DFT results

Ba₂Fe₄OS₅ (P2₁)
functional: r²SCAN
ρ: 4.19 g/cm³
ΔE vs. competing phases: 41 meV atom⁻¹

CsGeH₃ (R3m)
functional: r²SCAN+rVV10
ρ: 3.64 g/cm³
ΔE vs. competing phases: 9 meV atom⁻¹
cohesive energy (E_coh): 2.58 eV per atom

graphane (CH) (P3̄m1)
functional: r²SCAN+rVV10
ρ: 1.70 g/cm³
cohesive energy (E_coh): 5.14 eV per atom

ZnBe₃Te₄ (Cm)
functional: r²SCAN
ρ: 5.20 g/cm³
cohesive energy (E_coh): 3.22 eV per atom